| formula | symmetry | case | functional | result | measured |
|---|---|---|---|---|---|
| hexagonal CuRu<sub>5</sub> | #189 | - | DFT (PBEsol) | resistivity times mean free path, ρλ (in the basal plane) 10.56 10⁻¹⁶ Ω m²; resistivity times mean free path, ρλ (along c) 8.430 10⁻¹⁶ Ω m²; Poisson's ratio (Hill average) 0.301; longitudinal speed of sound in a polycrystal 6.491 km/s; transverse speed of sound in a polycrystal 3.465 km/s; elastic Debye temperature 489.5 K | - |
| trigonal HfNbC | #156 | in the NbWC lattice | DFT (r2SCAN) | resistivity times mean free path, ρλ (in the basal plane) 7.999 10⁻¹⁶ Ω m²; resistivity times mean free path, ρλ (along c) 10.53 10⁻¹⁶ Ω m² | - |
| tetragonal SrN<sub>2</sub> | #139 | - | DFT (r2SCAN) | resistivity times mean free path, ρλ (in the basal plane) 15.08 10⁻¹⁶ Ω m²; resistivity times mean free path, ρλ (along c) 7.248 10⁻¹⁶ Ω m² | - |
| tetragonal CuNiY<sub>2</sub>C | #123 | - | DFT (PBEsol) | resistivity times mean free path, ρλ (in the basal plane) 16.58 10⁻¹⁶ Ω m²; resistivity times mean free path, ρλ (along c) 7.727 10⁻¹⁶ Ω m²; Poisson's ratio (Hill average) 0.295; longitudinal speed of sound in a polycrystal 5.513 km/s; transverse speed of sound in a polycrystal 2.973 km/s; elastic Debye temperature 382.8 K | - |
| tetragonal SnScAg<sub>2</sub> | #123 | - | DFT (r2SCAN) | resistivity times mean free path, ρλ (in the basal plane) 14.10 10⁻¹⁶ Ω m²; resistivity times mean free path, ρλ (along c) 10.61 10⁻¹⁶ Ω m² | - |
| tetragonal Au<sub>3</sub>V | #123 | in the NbAu<sub>3</sub> lattice | DFT (r2SCAN) | resistivity times mean free path, ρλ (in the basal plane) 7.708 10⁻¹⁶ Ω m²; resistivity times mean free path, ρλ (along c) 12.99 10⁻¹⁶ Ω m² | - |
| tetragonal CoRuHfP<sub>2</sub> | #119 | - | DFT (PBEsol) | resistivity times mean free path, ρλ (in the basal plane) 15.95 10⁻¹⁶ Ω m²; resistivity times mean free path, ρλ (along c) 8.439 10⁻¹⁶ Ω m²; Poisson's ratio (Hill average) 0.321; longitudinal speed of sound in a polycrystal 5.973 km/s; transverse speed of sound in a polycrystal 3.064 km/s; elastic Debye temperature 431.7 K | - |
| Co2NbSi2 | I4/mmm | - | DFT (PBEsol) | resistivity times mean free path, ρλ (in the basal plane) 17.06 10⁻¹⁶ Ω m²; resistivity times mean free path, ρλ (along c) 7.809 10⁻¹⁶ Ω m²; Poisson's ratio (Hill average) 0.276; longitudinal speed of sound in a polycrystal 7.309 km/s; transverse speed of sound in a polycrystal 4.065 km/s; elastic Debye temperature 581.1 K | - |
| tetragonal CuRu<sub>2</sub> | #139 | - | SOGGA | resistivity times mean free path, ρλ (in the basal plane) 5.545 10⁻¹⁶ Ω m²; resistivity times mean free path, ρλ (along c) 11.85 10⁻¹⁶ Ω m² | - |
| tetragonal RhWV<sub>2</sub> | #123 | - | DFT (PBEsol) | resistivity times mean free path, ρλ (in the basal plane) 7.782 10⁻¹⁶ Ω m²; resistivity times mean free path, ρλ (along c) 10.50 10⁻¹⁶ Ω m²; Poisson's ratio (Hill average) 0.338; longitudinal speed of sound in a polycrystal 5.679 km/s; transverse speed of sound in a polycrystal 2.812 km/s; elastic Debye temperature 391.9 K | - |
| tetragonal AlCoTi | #107 | - | DFT (r2SCAN) | resistivity times mean free path, ρλ (in the basal plane) 12.40 10⁻¹⁶ Ω m²; resistivity times mean free path, ρλ (along c) 14.45 10⁻¹⁶ Ω m² | - |
| hexagonal AlAuNb | #187 | - | DFT (r2SCAN) | resistivity times mean free path, ρλ (in the basal plane) 15.88 10⁻¹⁶ Ω m²; resistivity times mean free path, ρλ (along c) 19.10 10⁻¹⁶ Ω m² | - |
| tetragonal LuLaS<sub>2</sub> | #123 | - | DFT (r2SCAN) | resistivity times mean free path, ρλ (in the basal plane) 10.52 10⁻¹⁶ Ω m²; resistivity times mean free path, ρλ (along c) 10.06 10⁻¹⁶ Ω m² | - |
| trigonal In<sub>2</sub>Zn<sub>2</sub>YLa | #164 | - | DFT (r2SCAN) | resistivity times mean free path, ρλ (in the basal plane) 17.77 10⁻¹⁶ Ω m²; resistivity times mean free path, ρλ (along c) 36.37 10⁻¹⁶ Ω m²; Poisson's ratio (Hill average) 0.219; longitudinal speed of sound in a polycrystal 4.311 km/s; transverse speed of sound in a polycrystal 2.586 km/s; elastic Debye temperature 294.0 K | - |
| tetragonal IrCu<sub>2</sub>Ti | #99 | in the TiCu<sub>2</sub>Al lattice | DFT (PBEsol) | resistivity times mean free path, ρλ (in the basal plane) 10.67 10⁻¹⁶ Ω m²; resistivity times mean free path, ρλ (along c) 10.15 10⁻¹⁶ Ω m² | - |
| Mg2TiAl | P4/mmm | - | DFT (r2SCAN) | resistivity times mean free path, ρλ (in the basal plane) 14.10 10⁻¹⁶ Ω m²; resistivity times mean free path, ρλ (along c) 22.14 10⁻¹⁶ Ω m² | - |
| hexagonal Zn<sub>3</sub>Ni<sub>2</sub>Sr | #191 | - | DFT (PBEsol) | resistivity times mean free path, ρλ (in the basal plane) 13.10 10⁻¹⁶ Ω m²; resistivity times mean free path, ρλ (along c) 6.580 10⁻¹⁶ Ω m²; Poisson's ratio (Hill average) 0.296; longitudinal speed of sound in a polycrystal 4.643 km/s; transverse speed of sound in a polycrystal 2.498 km/s; elastic Debye temperature 329.2 K | - |
| tetragonal TiTaSi | #139 | - | DFT (PBEsol) | resistivity times mean free path, ρλ (in the basal plane) 10.23 10⁻¹⁶ Ω m²; resistivity times mean free path, ρλ (along c) 22.10 10⁻¹⁶ Ω m²; Poisson's ratio (Hill average) 0.292; longitudinal speed of sound in a polycrystal 5.745 km/s; transverse speed of sound in a polycrystal 3.114 km/s; elastic Debye temperature 416.8 K | - |
| hexagonal Co<sub>2</sub>La<sub>2</sub>I | #187 | - | DFT (PBEsol) | resistivity times mean free path, ρλ (in the basal plane) 16.57 10⁻¹⁶ Ω m²; resistivity times mean free path, ρλ (along c) 728.9 10⁻¹⁶ Ω m²; Poisson's ratio (Hill average) 0.314; longitudinal speed of sound in a polycrystal 3.777 km/s; transverse speed of sound in a polycrystal 1.967 km/s; elastic Debye temperature 226.5 K | - |
| tetragonal ZnZrSc | #129 | - | DFT (PBEsol) | resistivity times mean free path, ρλ (in the basal plane) 13.33 10⁻¹⁶ Ω m²; resistivity times mean free path, ρλ (along c) 29.60 10⁻¹⁶ Ω m²; Poisson's ratio (Hill average) 0.286; longitudinal speed of sound in a polycrystal 5.007 km/s; transverse speed of sound in a polycrystal 2.740 km/s; elastic Debye temperature 336.2 K | - |
| tetragonal Ga<sub>3</sub>RhBa | #107 | - | DFT (PBEsol) | resistivity times mean free path, ρλ (in the basal plane) 9.869 10⁻¹⁶ Ω m²; resistivity times mean free path, ρλ (along c) 22.98 10⁻¹⁶ Ω m²; Poisson's ratio (Hill average) 0.335; longitudinal speed of sound in a polycrystal 3.769 km/s; transverse speed of sound in a polycrystal 1.879 km/s; elastic Debye temperature 227.7 K | - |
| tetragonal ZnV<sub>3</sub> | #123 | in the V<sub>3</sub>Al lattice | DFT (r2SCAN) | resistivity times mean free path, ρλ (in the basal plane) 7.875 10⁻¹⁶ Ω m²; resistivity times mean free path, ρλ (along c) 13.31 10⁻¹⁶ Ω m² | - |
| tetragonal Ag<sub>3</sub>Au | #139 | - | DFT (PBEsol) | resistivity times mean free path, ρλ (in the basal plane) 9.378 10⁻¹⁶ Ω m²; resistivity times mean free path, ρλ (along c) 8.949 10⁻¹⁶ Ω m² | - |
| ScTiB4 | P6/mmm | - | DFT (PBEsol) | resistivity times mean free path, ρλ (in the basal plane) 10.53 10⁻¹⁶ Ω m²; resistivity times mean free path, ρλ (along c) 12.51 10⁻¹⁶ Ω m²; Poisson's ratio (Hill average) 0.113; longitudinal speed of sound in a polycrystal 11.50 km/s; transverse speed of sound in a polycrystal 7.595 km/s; elastic Debye temperature 1187 K | Sc0.5Ti0.5B2 (alloy, P6/mmm): Debye temperature 1060 K (calorimetric) |
| hexagonal GaPt | #194 | in the PtSn lattice | DFT (PBEsol) | resistivity times mean free path, ρλ (in the basal plane) 11.24 10⁻¹⁶ Ω m²; resistivity times mean free path, ρλ (along c) 19.82 10⁻¹⁶ Ω m² | - |
| ZnNiP | I4/mmm | - | DFT (PBEsol) | resistivity times mean free path, ρλ (in the basal plane) 13.14 10⁻¹⁶ Ω m²; resistivity times mean free path, ρλ (along c) 34.53 10⁻¹⁶ Ω m²; Poisson's ratio (Hill average) 0.313; longitudinal speed of sound in a polycrystal 5.819 km/s; transverse speed of sound in a polycrystal 3.034 km/s; elastic Debye temperature 431.8 K | - |
| tetragonal YMg<sub>2</sub>Sr | #123 | - | DFT (r2SCAN) | resistivity times mean free path, ρλ (in the basal plane) 13.12 10⁻¹⁶ Ω m²; resistivity times mean free path, ρλ (along c) 27.19 10⁻¹⁶ Ω m² | - |
| rhombohedral ZnCu<sub>3</sub>Y<sub>2</sub> | #166 | - | DFT (PBEsol) | resistivity times mean free path, ρλ (in the basal plane) 11.33 10⁻¹⁶ Ω m²; resistivity times mean free path, ρλ (along c) 11.89 10⁻¹⁶ Ω m²; Poisson's ratio (Hill average) 0.313; longitudinal speed of sound in a polycrystal 4.504 km/s; transverse speed of sound in a polycrystal 2.349 km/s; elastic Debye temperature 305.4 K | - |
| Nb5Mo | P4/mmm | - | DFT (PBEsol) | resistivity times mean free path, ρλ (in the basal plane) 4.834 10⁻¹⁶ Ω m²; resistivity times mean free path, ρλ (along c) 6.252 10⁻¹⁶ Ω m²; Poisson's ratio (Hill average) 0.396; longitudinal speed of sound in a polycrystal 5.294 km/s; transverse speed of sound in a polycrystal 2.198 km/s; elastic Debye temperature 287.5 K | - |
| tetragonal AlAu<sub>2</sub>Mg | #123 | - | DFT (r2SCAN) | resistivity times mean free path, ρλ (in the basal plane) 9.094 10⁻¹⁶ Ω m²; resistivity times mean free path, ρλ (along c) 13.24 10⁻¹⁶ Ω m² | - |
| rhombohedral GaInTe<sub>2</sub> | #166 | - | DFT (PBEsol) | resistivity times mean free path, ρλ (in the basal plane) 11.80 10⁻¹⁶ Ω m²; resistivity times mean free path, ρλ (along c) 12.77 10⁻¹⁶ Ω m² | - |
| tetragonal Pt<sub>3</sub>CaSi | #107 | - | DFT (PBEsol) | resistivity times mean free path, ρλ (in the basal plane) 28.00 10⁻¹⁶ Ω m²; resistivity times mean free path, ρλ (along c) 28.99 10⁻¹⁶ Ω m²; Poisson's ratio (Hill average) 0.336; longitudinal speed of sound in a polycrystal 4.370 km/s; transverse speed of sound in a polycrystal 2.174 km/s; elastic Debye temperature 279.8 K | - |